DFT results

Calculations on tetragonal ordered Mg0.5Zn0.5O (P4/mmm) with rigid-ion Morse (force field) yield a bulk modulus K of 178 GPa.
Calculations on orthorhombic ordered CuIn0.5Al1.5 (Fmm2) with DFT (PBE) yield a density of states within about 0.2 eV of the Fermi energy of 0.363 states/eV per atom.
Calculations on face-centered cubic Au with PBEsol+D3(BJ) yield a density of states within about 0.2 eV of the Fermi energy of 0.287 states/eV per atom and a mean Fermi velocity ⟨vF⟩ of 13.28 10⁵ m/s.
Calculations on monoclinic WSnTe3Se (C2/m) with DFT-LDA yield a calculated bandgap of 0.00 eV.
With DFT (PBE), we obtain for a (0001) film of Te (about 8 Å thick, with Se for the outermost Te) an E_vac − EF of 4.97 eV.
Calculations on a two-dimensional crystal of rhombohedral WSSe (R3m) (2 layers) with PBE+D3(BJ) yield a hole effective mass (harmonic mean over directions) of 0.987 m0.
Calculations on hexagonal AuCuSn2 (11-20) (P-6m2) (8.6 Å film) with DFT (PBEsol) yield a density of states within about 0.2 eV of the Fermi energy of 0.377 states/eV per atom.
Calculations on tetragonal AgTeSe2 (I4/mmm) with PET-OMAD-S (machine-learned potential) yield a volume per atom of 22.7 Å³/atom.
With MACE-MPA-0 (machine-learned potential), we obtain for rhombohedral ordered Hf0.6Zr0.4N (R-3m) a bulk modulus K of 267 GPa.
Calculations on a (0001)-oriented slab of Ni (about 8 Å thick, with Cu for the outermost Ni) with WC yield a magnetic moment of 0.27 μ_B/atom.
Calculations on Ba at the La position in hexagonal LaRu3Si2 (P6/mmm) (1 in 6) with SCAN (remark: doubtful: it includes the strain energy of another functional's geometry) yield a ΔE_sub of 1.00 eV.
Calculations on CoPd (R-3m) with DFT (PBEsol) yield a heat of formation of 0.11 eV atom⁻¹.
Calculations on hexagonal MgCdZnTe3 (P63mc) with DFT (PBEsol) yield a second-order elastic constant C13 of 27.41 GPa, a second-order elastic constant C33 of 75.34 GPa, a second-order elastic constant C44 of 11.90 GPa, a Poisson's ratio (Voigt–Reuss–Hill average) of 0.341, an isotropic aggregate VP of 3.464 km/s and a polycrystalline shear wave velocity of 1.701 km/s.
Calculations on rhombohedral BeCdSSe (11-20) (R3m) (3.9 Å film) with PBE+D3(BJ) (remark: doubtful: it includes the strain energy of another functional's geometry) yield a surface energy per unit area of 0.58 J/m².
With PBE+D3(BJ), we obtain for neutral interstitial W in monoclinic ordered WS1.75Se0.25 (Cm) (24-atom cell) (remark: doubtful: the cells may differ in a second way, such as a distortion that only some of them made, so their differences needn't come from the stated change) a largest displacement of a host atom of 0.969 Å.
Calculations on Ge at the Ga position in a sheet of ordered In0.5Ga0.5S (25% Ge) with WC (remark: doubtful) yield an E_vac − EF of 4.96 eV.